Compound  System  Method  Remark  Core-level Ga 2p binding-energy shift (relative to the perfect crystal) [eV]
ZB gallium(III) arsenide  interstitial hydrogen atom paired with gallium on the arsenic site, charge -1, atom: Ga with 1 H at 1.67 Å and 4 Ga at 2.35 to 3.00 Å, part of the defect  PBEsol ΔSCF on r2SCAN geometries  such values missed their lab check, which had only other elements; one k-point can split like atoms by about 0.3 eV  -1.24